DFT results

C6H14Cl2CuN6O4 in P21/c by r²SCAN+rVV10 -> electron band mass 33.00 mₑ
indium titanate (In₂TiO₅) in #62 by r2SCAN -> electron band mass 0.32 mₑ
LiEuB₃S₆ in #9 by r2SCAN -> electron band mass 3.10 mₑ
MgNiCo₅O₁₂ in #1 by r²SCAN+U+rVV10 -> electron band mass 20.00 mₑ
Y₂OSe₂ in #62 by r2SCAN -> electron band mass 0.52 mₑ
Li₄AgCl₅ in #156 by r2SCAN -> electron band mass 0.85 mₑ
Sr₂FeO₃Cl in #129 by r²SCAN+U -> electron band mass 30.00 mₑ
C₃H₄N₆O₄ in #33 by r²SCAN+rVV10 -> electron band mass 8.30 mₑ
C₂₆H₂₉HgNO₃ in #1 by r²SCAN+rVV10 -> electron band mass 2.00 mₑ
BaCa5Te6 in C2/m by r²SCAN+rVV10 -> electron band mass 0.38 mₑ
KGdSe₄ in #125 by r²SCAN+rVV10 -> electron band mass 0.55 mₑ
C₁₅H₂₃AlSi in #2 by r²SCAN+rVV10 -> electron band mass 4.50 mₑ
aluminum monotelluride (AlTe) in #187 by r²SCAN+rVV10 -> electron band mass 0.47 mₑ
C₁₀H₁₂ClNO₃ in #4 by r²SCAN+rVV10 -> electron band mass 4.70 mₑ
BaLu₂F₈ in #12 by r2SCAN -> electron band mass 0.68 mₑ
MnInBrCl₂ in #11 by r²SCAN+U+rVV10 -> electron band mass 0.61 mₑ